DD-PBE0 on HSE06 geometries predicts that a defect pair of a substitutional Hf impurity at the In site and a missing Zn atom in InGaZnO₄ (space group P2/m) (Ga and Zn ordered in rows, charge 0, spin 1/2, on the In site with 6 O at a mean 2.19 Å, about C1 symmetry, nucleus: Ga with 5 O at 1.87 to 2.18 Å, 1.89 Å from the atom with the most spin) (remark: this charge is never the stable one; the isotropic part lacks core polarization) has a ⁶⁹Ga isotropic hyperfine coupling of -97.4 MHz and a Ga-69 dipolar hyperfine constant A_dip (A∥ = A_iso + 2A_dip) of -1.08 MHz.

PBEsol on HSE06 geometries predicts that a defect pair of a substitutional Fe impurity at the Ga site and a missing N atom in wurtzite GaN (space group P6₃mc) (charge +1, spin 5/2, about Cs symmetry, nucleus: Ga with 4 N at 1.94 to 1.95 Å, 3.2 Å from the atom with the most spin) (remark: the isotropic part lacks core polarization) has a ⁶⁹Ga isotropic hyperfine coupling of 16.5 MHz and a Ga-69 dipolar hyperfine constant A_dip (A∥ = A_iso + 2A_dip) of 1.63 MHz.

PBEsol on HSE06 geometries gives N on O's site next to a vacancy of Ga in beta-Ga2O3 (space group C2/m) (charge -1, spin 1/2, on the Ga site with 4 O at a mean 1.84 Å and the O site with 3 Ga at a mean 1.87 Å, about C1 symmetry, nucleus: Ga with 3 O at 1.83 to 1.88 Å and 1 N at 1.93 Å, 1.93 Å from the atom with the most spin) (remark: this charge is never the stable one; the isotropic part lacks core polarization) a ⁶⁹Ga isotropic hyperfine coupling of -92.3 MHz and a Ga-69 dipolar hyperfine constant A_dip (A∥ = A_iso + 2A_dip) of 6.24 MHz.